Calculated properties

YAgTeSe [Cmm2] was studied in DFT (PBEsol), where its harmonic average of the effective mass of holes over crystal directions equals 0.423 m_0, its Hill-averaged shear modulus G_H equals 24.17 GPa, its Hill Young's modulus E_H equals 62.61 GPa, its highest zone-center phonon frequency of the computed cell equals 186.3 cm⁻¹, its YAgSe₂–YAgTe₂ mixing energy (P4̄21m endmembers as reference) equals 11.30 meV/atom and its Poisson's ratio (Voigt–Reuss–Hill average) equals 0.295. Ag₃Pt₅ [Cmmm] was studied in WC, where its density of electronic states g(E) within roughly 0.2 eV on either side of the Fermi level equals 0.865 states/eV per atom. Au₄Ba₂LiMgZn₄ [C2/m] was studied in r2SCAN+rVV10, where its density of electronic states g(E) within roughly 0.4 eV on either side of the Fermi level equals 0.427 states/eV per atom. MoNi₅ [Cmmm] was studied in EAM (force field), where its V/N equals 11.5 A^3/atom.